| Crystal | Case | Method | Remark | Quadrupole coupling C_Q of ¹⁷O [MHz] | Field-gradient asymmetry η |
|---|---|---|---|---|---|
| amorphous InGaZnO4 | O atom (bonded to 1 In, 1 Ga and 2 Zn; 3.75 Å from the defect) at interstitial H (charge +1; as a hydroxyl; nearest metals Zn at 2.5 Å, In at 2.6 Å, Ga at 3.0 Å, In at 3.0 Å and In at 3.2 Å) | DFT (r2SCAN) | such values missed their lab check; a learned potential made the glass; includes a lasting rearrangement of the glass | -2.38 | 0.57 |